## SnPb5Cd2Se2Te6 in Fmmm
GGA-PBEsol results
remark: doubtful: the cell and its end members may not have kept one structure
enthalpy of mixing ΔH<sub>mix</sub> from the Pmmm end members Pb<sub>3</sub>CdSeTe<sub>3</sub> and Sn<sub>3</sub>CdSeTe<sub>3</sub>: 4.360 meV/atom

## Al5InGa2Te3Se5 in Pm
r2SCAN+D3(BJ) results
volume per atom: 27.8 Å³ per atom

## In<sub>2</sub>Sr in P6<sub>3</sub>/mmc, (10-10) slab, 8.7 Å thick film
RPBE+D3 results
remark: doubtful: it includes the strain energy of another functional's geometry
γ<sub>surf</sub>: 1.00 J/m2

## MgO<sub>3</sub>Si in Imm2, B dopant on a Si site (BSi) (site 1 of 2), 1-in-6 replacement
MACE-MPA-0+D3(BJ) (machine-learned potential) results
substitution energy E<sub>sub</sub>: 4.24 eV

## Ga<sub>2</sub>RbSe<sub>2</sub>Te<sub>2</sub>Tl in F222
GGA-PBEsol results
volumetric mass density: 6.076 g/cm³
average nearest-neighbor distance: 2.730 Å
average bond length from Tl to its 10 closest atoms: 3.493 Å
average bond length from Rb to its 10 closest atoms: 3.493 Å

## tetradymite-type Sb<sub>2</sub>SeTe<sub>2</sub>, neutral Se interstitial (Se<sub>i</sub>), referenced to the elemental phases, 35 atoms per supercell, biaxial ε<sub>∥</sub> = +2% in (0001)
PET-OMat-S+D3(BJ) (machine-learned potential) results
formation energy E<sub>f</sub>: 1.68 eV

## MnP-type GeNi, (010) slab, 5.1 Å thick film
GGA-PBEsol results
average nearest-neighbor distance: 2.304 Å
vertical distance between the film's topmost and bottommost nuclei: 3.317 Å
min. internuclear distance: 2.300 Å

## S<sub>3</sub>SeSn<sub>2</sub> in Cm
PBEsol+D3(BJ) results
computed band gap E<sub>g</sub>: 0.87 eV

## As<sub>2</sub>BaCo<sub>2</sub> in I4/mmm, (101) slab, 7.3 Å thick film
GGA-PBEsol results
γ<sub>surf</sub>: 1.05 J/m2

## Cs<sub>2</sub>F<sub>6</sub>Pd in Fm-3m
PET-MAD-S 1.6 (machine-learned potential) results
formation energy: -2.38 eV/atom

## HfS<sub>2</sub>Se<sub>2</sub>Ti in P2/m
r2SCAN+D3(BJ) results
volume per atom: 22.2 Å³ per atom

## As<sub>2</sub>CoMn in Pmn2<sub>1</sub>
SevenNet-0 (machine-learned potential) results
volume per atom: 13.8 Å³ per atom

## HfO<sub>4</sub>Zr, slab model of the (001) surface, t<sub>film</sub> ≈ 8 Å, surface ∥ parent {101}_tet, S replacing the outermost O
RPBE results
valence band maximum below the vacuum level: 6.77 eV

## Ge<sub>2</sub>HfO<sub>8</sub>Zr in C2
HSE06@PBE results
computed width of the largest electronic gap close to E<sub>F</sub>: 6.137 eV
computed E<sub>gap</sub> (HOMO-LUMO): 6.137 eV

## InSb
r²SCAN results
lattice parameter a: 6.558 Å
volumetric mass density: 5.571 g/cm³
average nearest-neighbor distance: 2.840 Å
average bond length from In to its 4 closest atoms: 2.840 Å
measured: a = 6.479 Å (zincblende), density 5.789 g/cm³ (zinc blende)

## GaS<sub>3</sub>Sc in P3m1, two-dimensional structure, 2-layer
PBE+D3(BJ) results
average nearest-neighbor distance: 2.350 Å
vertical distance between the top and bottom atoms: 15.10 Å
average layer-to-layer distance: 9.053 Å